{"formula": "YSc(AsO4)2", "sg": "I-4m2", "xc": "r2SCAN", "mean net atomic charge of Y from Bader analysis [e]": 2.32, "mean net atomic charge of Sc from Bader analysis [e]": 2.22, "mean net atomic charge of As from Bader analysis [e]": 2.84, "mean net atomic charge of O from Bader analysis [e]": -1.28}
{"formula": "Ti2Ni-type Hf2Co", "xc": "r2SCAN", "mean net atomic charge of Hf from Bader analysis [e]": 0.97, "mean net atomic charge of Co from Bader analysis [e]": -1.95}
{"formula": "Cs2NiF5", "sg": "P4/mmm, #123", "xc": "r²SCAN+U", "mean net atomic charge of Cs from Bader analysis [e]": 0.93, "mean net atomic charge of Ni from Bader analysis [e]": 1.72, "mean net atomic charge of F from Bader analysis [e]": -0.72}
{"formula": "Ca3Mn2Si3O12", "sg": "I41/a, #88", "xc": "r²SCAN+U", "mean net atomic charge of Ca from Bader analysis [e]": 1.62, "mean net atomic charge of Mn from Bader analysis [e]": 1.91, "mean net atomic charge of Si from Bader analysis [e]": 3.30, "mean net atomic charge of O from Bader analysis [e]": -1.55}
{"formula": "CsHgTe2", "sg": "Cccm", "xc": "r²SCAN+rVV10", "mean net atomic charge of Cs from Bader analysis [e]": 0.79, "mean net atomic charge of Hg from Bader analysis [e]": 0.03, "mean net atomic charge of Te from Bader analysis [e]": -0.41}
{"formula": "ScPd6Cu5", "sg": "Cmmm, #65", "xc": "r2SCAN", "mean net atomic charge of Sc from Bader analysis [e]": 1.64, "mean net atomic charge of Pd from Bader analysis [e]": -0.42, "mean net atomic charge of Cu from Bader analysis [e]": 0.18}
{"formula": "AgAuSb4", "sg": "P21/c", "xc": "r²SCAN+rVV10", "mean net atomic charge of Ag from Bader analysis [e]": -0.23, "mean net atomic charge of Au from Bader analysis [e]": -0.70, "mean net atomic charge of Sb from Bader analysis [e]": 0.23}
{"formula": "C10H24CdCl2N4S2", "sg": "P-1", "xc": "r²SCAN+rVV10", "mean net atomic charge of N from Bader analysis [e]": -1.27, "mean net atomic charge of H from Bader analysis [e]": 0.14, "mean net atomic charge of Cd from Bader analysis [e]": 1.24, "mean net atomic charge of C from Bader analysis [e]": 0.15, "mean net atomic charge of S from Bader analysis [e]": 0.17, "mean net atomic charge of Cl from Bader analysis [e]": -0.73}
{"formula": "Ir2Cu3", "sg": "R-3m", "xc": "r2SCAN", "mean net atomic charge of Ir from Bader analysis [e]": -0.30, "mean net atomic charge of Cu from Bader analysis [e]": 0.20}
{"formula": "GdRhSi", "sg": "Pnma, #62", "xc": "r2SCAN", "mean net atomic charge of Gd from Bader analysis [e]": 1.49, "mean net atomic charge of Rh from Bader analysis [e]": -1.18, "mean net atomic charge of Si from Bader analysis [e]": -0.31}
{"formula": "AuSe6Cl2", "sg": "P-1", "xc": "r²SCAN+rVV10", "mean net atomic charge of Au from Bader analysis [e]": 0.45, "mean net atomic charge of Se from Bader analysis [e]": 0.10, "mean net atomic charge of Cl from Bader analysis [e]": -0.51}
{"formula": "K6FeS4", "sg": "P63mc, #186", "xc": "r²SCAN+rVV10", "mean net atomic charge of K from Bader analysis [e]": 0.78, "mean net atomic charge of Fe from Bader analysis [e]": 1.00, "mean net atomic charge of S from Bader analysis [e]": -1.42}
{"formula": "Ru6ZnSi5", "sg": "Immm, #71", "xc": "r2SCAN", "mean net atomic charge of Ru from Bader analysis [e]": -0.75, "mean net atomic charge of Zn from Bader analysis [e]": 0.53, "mean net atomic charge of Si from Bader analysis [e]": 0.80}
{"formula": "Zr3NiPtAuAl3", "sg": "P-6, #174", "xc": "r2SCAN", "mean net atomic charge of Zr from Bader analysis [e]": 1.66, "mean net atomic charge of Ni from Bader analysis [e]": -3.00, "mean net atomic charge of Pt from Bader analysis [e]": -3.14, "mean net atomic charge of Au from Bader analysis [e]": -2.70, "mean net atomic charge of Al from Bader analysis [e]": 1.29}
{"formula": "palladium thiophosphate (Pd3P2S8)", "sg": "P-3m1, #164", "xc": "r²SCAN+rVV10", "mean net atomic charge of Pd from Bader analysis [e]": 0.39, "mean net atomic charge of P from Bader analysis [e]": 1.68, "mean net atomic charge of S from Bader analysis [e]": -0.57}
{"formula": "Tl3Sr2PaS6", "sg": "C2/m, #12", "xc": "r²SCAN+rVV10", "mean net atomic charge of Tl from Bader analysis [e]": 0.60, "mean net atomic charge of Sr from Bader analysis [e]": 1.53, "mean net atomic charge of Pa from Bader analysis [e]": 2.33, "mean net atomic charge of S from Bader analysis [e]": -1.20}
{"formula": "ordered K0.5Na0.5YCl4", "sg": "P2/m, #10", "xc": "r²SCAN+rVV10", "mean net atomic charge of K from Bader analysis [e]": 0.85, "mean net atomic charge of Na from Bader analysis [e]": 0.89, "mean net atomic charge of Y from Bader analysis [e]": 2.20, "mean net atomic charge of Cl from Bader analysis [e]": -0.77}
{"formula": "Cu2NiSn", "sg": "Pmmn, #59", "xc": "r2SCAN", "mean net atomic charge of Cu from Bader analysis [e]": -0.06, "mean net atomic charge of Ni from Bader analysis [e]": -0.25, "mean net atomic charge of Sn from Bader analysis [e]": 0.36}
{"formula": "SrSe3", "sg": "Pc, #7", "xc": "r²SCAN+rVV10", "mean net atomic charge of Sr from Bader analysis [e]": 1.53, "mean net atomic charge of Se from Bader analysis [e]": -0.51}
{"formula": "(H3O)I·2H2O", "sg": "Cc, #9", "xc": "r²SCAN+rVV10", "mean net atomic charge of O from Bader analysis [e]": -1.24, "mean net atomic charge of H from Bader analysis [e]": 0.63, "mean net atomic charge of I from Bader analysis [e]": -0.68}
{"formula": "Sc11Mg9Pd4", "sg": "Cmmm, #65", "xc": "r2SCAN", "mean net atomic charge of Sc from Bader analysis [e]": 1.15, "mean net atomic charge of Pd from Bader analysis [e]": -2.94}
{"formula": "Ni5RhPt6", "sg": "Immm, #71", "xc": "r2SCAN", "mean net atomic charge of Ni from Bader analysis [e]": 0.44, "mean net atomic charge of Rh from Bader analysis [e]": 0.14, "mean net atomic charge of Pt from Bader analysis [e]": -0.39}
{"formula": "La4Y3MgTe8", "sg": "R-3m", "xc": "r²SCAN+rVV10", "mean net atomic charge of La from Bader analysis [e]": 1.43, "mean net atomic charge of Y from Bader analysis [e]": 1.68, "mean net atomic charge of Mg from Bader analysis [e]": 1.64, "mean net atomic charge of Te from Bader analysis [e]": -1.55}
{"formula": "Mg4AlB10", "sg": "P6/mmm, #191", "xc": "r2SCAN", "mean net atomic charge of Mg from Bader analysis [e]": 1.67, "mean net atomic charge of Al from Bader analysis [e]": 2.37, "mean net atomic charge of B from Bader analysis [e]": -0.91}
{"formula": "AlSiP", "sg": "R3m, #160", "xc": "r2SCAN", "mean net atomic charge of Al from Bader analysis [e]": 2.15, "mean net atomic charge of Si from Bader analysis [e]": -0.02, "mean net atomic charge of P from Bader analysis [e]": -2.12}
{"formula": "CaCuW2O8", "sg": "P-1, #2", "xc": "r²SCAN+U", "mean net atomic charge of Ca from Bader analysis [e]": 1.67, "mean net atomic charge of Cu from Bader analysis [e]": 1.29, "mean net atomic charge of W from Bader analysis [e]": 3.15, "mean net atomic charge of O from Bader analysis [e]": -1.16}
{"formula": "K3Ce2AcS6", "sg": "C2/m, #12", "xc": "r²SCAN+rVV10", "mean net atomic charge of K from Bader analysis [e]": 0.81, "mean net atomic charge of Ce from Bader analysis [e]": 1.89, "mean net atomic charge of Ac from Bader analysis [e]": 2.05, "mean net atomic charge of S from Bader analysis [e]": -1.38}
{"formula": "Sc5IrGa4", "sg": "P4/mmm, #123", "xc": "r2SCAN", "mean net atomic charge of Sc from Bader analysis [e]": 1.44, "mean net atomic charge of Ir from Bader analysis [e]": -1.95, "mean net atomic charge of Ga from Bader analysis [e]": -1.31}
{"formula": "AgRhO2", "sg": "P63/mmc, #194", "xc": "r2SCAN", "mean net atomic charge of Ag from Bader analysis [e]": 0.51, "mean net atomic charge of Rh from Bader analysis [e]": 1.38, "mean net atomic charge of O from Bader analysis [e]": -0.94}
{"formula": "La6Pt13Zn4", "sg": "Im-3m, #229", "xc": "r2SCAN", "mean net atomic charge of La from Bader analysis [e]": 1.62, "mean net atomic charge of Pt from Bader analysis [e]": -0.87, "mean net atomic charge of Zn from Bader analysis [e]": 0.41}
{"formula": "Li2P2S6", "sg": "C2/m, #12", "xc": "r2SCAN", "mean net atomic charge of Li from Bader analysis [e]": 0.91, "mean net atomic charge of P from Bader analysis [e]": 1.64, "mean net atomic charge of S from Bader analysis [e]": -0.85}
{"formula": "SrPdPt2", "sg": "R-3m, #166", "xc": "r2SCAN", "mean net atomic charge of Sr from Bader analysis [e]": 1.40, "mean net atomic charge of Pd from Bader analysis [e]": -0.22, "mean net atomic charge of Pt from Bader analysis [e]": -0.59}